{"formula": "bare Ir(111) surface", "case": "surface Ir atom (bonded to 9 Ir, and to Cl and Mo of the adsorbate; 0.1 Å above the adsorbate-free surface's top heavy atom) beside intact adsorbed MoOCl4, adsorbed at an areal density of 0.98/nm²", "xc": "PBEsol ΔSCF on r2SCAN+rVV10 geometries", "remark": "its lab check passed, but had no case like this; partly dissociated, with a bond stretched by over 18%; at best metastable, as a reacted form is lower", "E_B(Ir 4f7/2) (E_F = 0, calibrated to one experimental line) [eV]": 60.60, "Ir 4f7/2 relative binding energy (substrate line set to zero) [eV]": -0.21}